## amorphous Ga-Zn oxide (Ga:Zn = 1:1), O atom (bonded to 3 Ga; 3.91 Å from the defect) at an O vacancy (charge +2; the missing O was bonded to 1 Ga and 3 Zn; nearest metals Ga at 2.2 Å, Zn at 2.7 Å, Zn at 2.8 Å, Zn at 2.8 Å and Zn at 3.1 Å)
HSE06 on r2SCAN geometries results
remark: such values missed their lab check; a learned potential made the glass; includes a lasting rearrangement of the glass
C_Q (e²qQ/h) of ¹⁷O: 5.34 MHz

## amorphous In-Zn oxide (In:Zn = 5:1), O atom (bonded to 4 In; 3.97 Å from the defect) at an O vacancy holding two H (charge 0; as two H on metals; the missing O was bonded to 3 In; nearest metals In at 2.0 Å, In at 2.1 Å, In at 2.2 Å, In at 3.3 Å and Zn at 3.3 Å)
HSE06 on r2SCAN geometries results
remark: such values missed their lab check; a learned potential made the glass
C_Q (e²qQ/h) of ¹⁷O: -1.87 MHz

## amorphous In-Ga-Zn oxide (In:Ga:Zn = 3:2:1), O atom (bonded to 2 In, 1 Ga and 1 Zn; 2.76 Å from the defect) at an O vacancy (charge +2; the missing O was bonded to 1 In, 1 Ga and 1 Zn; nearest metals Ga at 2.2 Å, In at 2.5 Å, Zn at 2.6 Å, In at 3.1 Å and Ga at 3.5 Å)
LAK on r2SCAN geometries results
remark: such values missed their lab check; a learned potential made the glass
C_Q (e²qQ/h) of ¹⁷O: 1.82 MHz

## amorphous gallium zinc oxide with an atomic Ga:Zn ratio of 5:1, O atom (bonded to 3 Ga; 2.50 Å from the defect) at an O vacancy with one H 2.0 Å away (charge -1; as H on metal; the missing O was bonded to 3 Ga; the metals nearest to the vacant site are Ga at 1.2 Å, Ga at 1.5 Å, Ga at 2.9 Å, Ga at 3.3 Å and Ga at 3.5 Å)
LAK on r2SCAN geometries results
remark: such values missed their lab check; a learned potential made the glass; metals trap two of the electrons; includes a lasting rearrangement of the glass; the sign means little, as η is near 1
C_Q (e²qQ/h) of ¹⁷O: -4.83 MHz

## amorphous gallium zinc oxide with an atomic Ga:Zn ratio of 2:1, O atom (bonded to 2 Ga; 3.54 Å from the defect) at an O vacancy holding two H (charge +2; as one H on metal and a hydroxyl; the missing O was bonded to 2 Ga and 1 Zn; nearest metals Ga at 1.8 Å, Ga at 1.9 Å, Zn at 3.2 Å, Ga at 3.4 Å and Ga at 3.5 Å)
DFT-r2SCAN results
remark: such values missed their lab check; a learned potential made the glass
C_Q (e²qQ/h) of ¹⁷O: -4.84 MHz
quadrupolar asymmetry parameter η_Q: 0.88

## amorphous In-Ga-Zn-O (In:Ga:Zn = 1:4:1), O atom (bonded to 3 Ga; 2.67 Å from the defect) at an O vacancy (charge +2; the missing O was bonded to 1 In, 2 Ga and 1 Zn; nearest metals Ga at 1.9 Å, Zn at 2.2 Å, In at 2.3 Å, Ga at 2.4 Å and Ga at 3.5 Å)
HSE06 on r2SCAN geometries results
remark: such values missed their lab check; a learned potential made the glass; includes a lasting rearrangement of the glass
C_Q (e²qQ/h) of ¹⁷O: 5.08 MHz

## amorphous indium zinc oxide with an atomic In:Zn ratio of 2:1, O atom (bonded to 3 In and 1 Zn; 3.10 Å from the defect) at an O vacancy (charge 0; the missing O was bonded to 2 In and 1 Zn; nearest metals In at 1.5 Å, In at 1.9 Å, Zn at 2.1 Å, Zn at 3.6 Å and In at 3.6 Å)
DFT-r2SCAN results
remark: such values missed their lab check; a learned potential made the glass; includes a lasting rearrangement of the glass
C_Q (e²qQ/h) of ¹⁷O: 2.53 MHz
quadrupolar asymmetry parameter η_Q: 0.58

## amorphous In-Ga-Zn-O (In:Ga:Zn = 1:2:1), O atom (bonded to 1 In, 2 Ga and 1 Zn; 2.98 Å from the defect) at interstitial H (charge -1; as H on metal; nearest metals Ga at 1.5 Å, Ga at 2.6 Å, Ga at 2.8 Å, Ga at 3.4 Å and Zn at 3.4 Å)
DFT-r2SCAN results
remark: such values missed their lab check; a learned potential made the glass; usually not the lowest form at this charge; includes a lasting rearrangement of the glass; the sign means little, as η is near 1
C_Q (e²qQ/h) of ¹⁷O: -2.42 MHz
quadrupolar asymmetry parameter η_Q: 0.99

## amorphous indium gallium oxide with an atomic In:Ga ratio of 2:1, O atom (bonded to 3 In; to 3 In and 1 Ga without the defect; 3.16 Å from the defect) at an O vacancy holding one H (charge -1; as H on metal; the missing O was bonded to 1 In and 2 Ga; nearest metals Ga at 1.7 Å, Ga at 1.9 Å, In at 1.9 Å, In at 3.2 Å and In at 3.3 Å)
LAK on r2SCAN geometries results
remark: such values missed their lab check; a learned potential made the glass; it may ionize in a larger cell; metals trap two of the electrons, and in HSE06 such forms are almost never as stable as charge +1
C_Q (e²qQ/h) of ¹⁷O: 3.62 MHz

## amorphous In-Ga-Zn-O (In:Ga:Zn = 2:3:1), O atom (bonded to 1 In and 3 Ga; 3.00 Å from the defect) at an O vacancy holding one H (charge -1; as H on metal; the missing O was bonded to 1 In, 1 Ga and 2 Zn; nearest metals Zn at 1.8 Å, Zn at 1.9 Å, Ga at 2.1 Å, In at 2.4 Å and In at 3.4 Å)
HSE06 on r2SCAN geometries results
remark: such values missed their lab check; a learned potential made the glass; metals trap two of the electrons, and in HSE06 such forms are almost never as stable as charge +1
C_Q (e²qQ/h) of ¹⁷O: 3.00 MHz

## amorphous indium zinc oxide with an atomic In:Zn ratio of 1:5, O atom (bonded to 4 Zn; 3.22 Å from the defect) at an O vacancy holding one H (charge +1; as H on metal; the missing O was bonded to 4 Zn; nearest metals Zn at 1.9 Å, Zn at 2.0 Å, Zn at 2.1 Å, Zn at 2.1 Å and Zn at 3.5 Å)
HSE06 on r2SCAN geometries results
remark: such values missed their lab check; a learned potential made the glass
C_Q (e²qQ/h) of ¹⁷O: 1.39 MHz

## non-crystalline Ga2O3, O atom (bonded to 3 Ga; 2.77 Å from the defect) at interstitial H (charge +1; as a hydroxyl; nearest metals Ga at 2.3 Å, Ga at 2.4 Å, Ga at 2.4 Å, Ga at 2.5 Å and Ga at 2.9 Å)
HSE06 on r2SCAN geometries results
remark: such values missed their lab check; a learned potential made the glass
C_Q (e²qQ/h) of ¹⁷O: 6.03 MHz

## amorphous indium gallium oxide with an atomic In:Ga ratio of 1:1, O atom (bonded to 2 In and 2 Ga; 3.45 Å from the defect) at interstitial H (charge -1; as a hydroxyl; nearest metals In at 2.5 Å, In at 2.5 Å, In at 2.6 Å, In at 2.8 Å and Ga at 3.0 Å)
DFT-r2SCAN results
remark: such values missed their lab check; a learned potential made the glass; metals trap two of the electrons, and in HSE06 such forms are almost never as stable as charge +1; includes a lasting rearrangement of the glass
C_Q (e²qQ/h) of ¹⁷O: 1.63 MHz
quadrupolar asymmetry parameter η_Q: 0.59

## amorphous indium zinc oxide with an atomic In:Zn ratio of 1:2, O atom (bonded to 2 In and 2 Zn; 2.63 Å from the defect) at an O vacancy holding two H (charge 0; as two H on metals; the missing O was bonded to 2 In and 2 Zn; nearest metals Zn at 1.9 Å, In at 2.4 Å, Zn at 2.6 Å, In at 2.8 Å and Zn at 3.0 Å)
LAK on r2SCAN geometries results
remark: such values missed their lab check; a learned potential made the glass
C_Q (e²qQ/h) of ¹⁷O: -2.06 MHz

## amorphous gallium zinc oxide with an atomic Ga:Zn ratio of 1:5, O atom (bonded to 2 Ga and 2 Zn; to 2 Ga and 1 Zn without the defect; 3.85 Å from the defect) at an O vacancy with one H 2.3 Å away (charge -1; as H on metal; the missing O was bonded to 2 Ga and 1 Zn; the metals nearest to the vacant site are Ga at 1.6 Å, Ga at 1.8 Å, Zn at 2.5 Å, Zn at 2.9 Å and Zn at 3.3 Å)
HSE06 on r2SCAN geometries results
remark: such values missed their lab check; a learned potential made the glass; metals trap two of the electrons, and in HSE06 such forms are almost never as stable as charge +1; the sign means little, as η is near 1
C_Q (e²qQ/h) of ¹⁷O: -4.75 MHz

## amorphous In-Ga-Zn oxide (In:Ga:Zn = 5:1:6), O atom (bonded to 3 In and 1 Zn; 3.95 Å from the defect) at interstitial H (charge -1; as a hydroxyl; nearest metals Zn at 2.3 Å, In at 2.5 Å, Ga at 2.8 Å, In at 3.0 Å and Zn at 3.2 Å)
DFT-r2SCAN results
remark: such values missed their lab check; a learned potential made the glass; it may ionize in a larger cell; metals trap two of the electrons, and in HSE06 such forms are almost never as stable as charge +1; includes a lasting rearrangement of the glass
C_Q (e²qQ/h) of ¹⁷O: -1.62 MHz
quadrupolar asymmetry parameter η_Q: 0.79

## amorphous In-Ga-Zn-O (In:Ga:Zn = 1:1:2), O atom (bonded to 1 In, 1 Ga and 2 Zn at 1.86 to 2.43 Å), defect-free, quenched sample 8
r2SCAN with semicore states results
remark: such values missed their lab check; a learned potential made the glass
C_Q (e²qQ/h) of ¹⁷O: 2.97 MHz

## amorphous In-Ga-Zn-O (In:Ga:Zn = 2:1:3), O atom (bonded to 1 In and 2 Zn at 1.89 to 2.14 Å), defect-free, quenched sample 4
r2SCAN with semicore states results
remark: such values missed their lab check; a learned potential made the glass
C_Q (e²qQ/h) of ¹⁷O: 3.44 MHz

## amorphous In-Ga-Zn-O (In:Ga:Zn = 2:1:1), O atom (neighbours Ga at 1.83 Å (which has 4 O), Zn at 1.94 Å (4 O), In at 2.11 Å (5 O); 3.02 Å from the defect) at an O vacancy (charge +2; the missing O was bonded to 1 In, 2 Ga and 1 Zn; nearest metals Ga at 2.1 Å, Ga at 2.3 Å, In at 2.7 Å, Ga at 3.0 Å and Zn at 3.0 Å)
DFT-r2SCAN results
remark: such values missed their lab check; a learned potential made the glass; includes a lasting rearrangement of the glass; the sign means little, as η is near 1
C_Q (e²qQ/h) of ¹⁷O: 3.99 MHz
quadrupolar asymmetry parameter η_Q: 0.93

## amorphous In-Ga-Zn oxide (In:Ga:Zn = 2:1:2), O atom (bonded to 1 In and 3 Zn at 1.94 to 2.14 Å), defect-free, quenched sample 7
r2SCAN with semicore states results
remark: such values missed their lab check; a learned potential made the glass
C_Q (e²qQ/h) of ¹⁷O: -3.18 MHz

## amorphous indium gallium oxide with an atomic In:Ga ratio of 1:5, O atom (bonded to 3 Ga; 1.62 Å from the defect) at an O vacancy holding two H (charge +2; as one H on metal and a hydroxyl; the missing O was bonded to 1 In and 2 Ga; nearest metals Ga at 1.8 Å, Ga at 1.9 Å, In at 2.5 Å, Ga at 3.2 Å and Ga at 3.6 Å)
DFT-r2SCAN results
remark: such values missed their lab check; a learned potential made the glass
C_Q (e²qQ/h) of ¹⁷O: 2.71 MHz
quadrupolar asymmetry parameter η_Q: 0.32

## amorphous indium zinc oxide with an atomic In:Zn ratio of 1:3, O atom (bonded to 1 In and 3 Zn; 3.48 Å from the defect) at an O vacancy with one H 3.9 Å away (charge -1; as H on metal; the missing O was bonded to 1 In and 3 Zn; the metals nearest to the vacant site are Zn at 1.5 Å, Zn at 1.7 Å, Zn at 1.8 Å, Zn at 2.6 Å and Zn at 2.9 Å)
HSE06 on r2SCAN geometries results
remark: such values missed their lab check; a learned potential made the glass; metals trap two of the electrons, and in HSE06 such forms are almost never as stable as charge +1; the sign means little, as η is near 1
C_Q (e²qQ/h) of ¹⁷O: 2.23 MHz

## amorphous gallium zinc oxide with an atomic Ga:Zn ratio of 1:2, O atom (bonded to 1 Ga and 2 Zn; 3.07 Å from the defect) at interstitial H (charge -1; as H on metal; nearest metals Ga at 1.6 Å, Zn at 2.9 Å, Zn at 3.1 Å, Ga at 3.2 Å and Zn at 3.4 Å)
LAK on r2SCAN geometries results
remark: such values missed their lab check; a learned potential made the glass; usually not the lowest form at this charge
C_Q (e²qQ/h) of ¹⁷O: 3.99 MHz

## amorphous In-Ga-Zn-O (In:Ga:Zn = 4:1:1), O atom (bonded to 3 In; 2.99 Å from the defect) at an O vacancy with one H 3.5 Å away (charge -1; as H on metal; the missing O was bonded to 2 In and 1 Ga; the metals nearest to the vacant site are In at 1.7 Å, In at 1.8 Å, In at 2.1 Å, In at 3.0 Å and In at 3.6 Å)
LAK on r2SCAN geometries results
remark: such values missed their lab check; a learned potential made the glass; it may ionize in a larger cell; metals trap two of the electrons, and in HSE06 such forms are almost never as stable as charge +1
C_Q (e²qQ/h) of ¹⁷O: 5.17 MHz